{"formula": "[MoO2(C6H5O2)(OH)(H2O)]⁰(aq)", "case": "octahedral, singlet, ligand bound by 1 phenolic O and 1 phenolic OH, protonated at coordinated phenolic O; ligand, in any protonation state: catecholate", "xc": "B3LYP-D4/C-PCM with 12 explicit outer waters", "mean bond length from Mo to the ligand's phenolic O [Å]": 1.983, "mean bond length from Mo to the ligand's phenolic OH [Å]": 2.337, "average Mo–O distance to the oxo ligands [Å]": 1.716, "Mo–O(H) bond length (avg.) [Å]": 1.895, "mean Mo–O(water) bond distance [Å]": 2.297, "H-bond count with outer waters (solute as donor)": 4}